compound  case  functional  remark  ¹⁷O quadrupole coupling constant (C_Q) [MHz]
amorphous In-Ga oxide (In:Ga = 2:1)  O atom (bonded to 3 In; 3.86 Å from the defect) at an O vacancy holding one H (charge -1; as H on metal; the missing O was bonded to 4 In; nearest metals In at 2.0 Å, In at 2.2 Å, In at 2.4 Å, In at 2.6 Å and Ga at 3.4 Å)  LAK on r²SCAN geometries  such values missed their lab check; a learned potential made the glass; it may ionize in a larger cell; metals trap two of the electrons, and in HSE06 such forms are almost never as stable as charge +1; includes a lasting rearrangement of the glass  3.85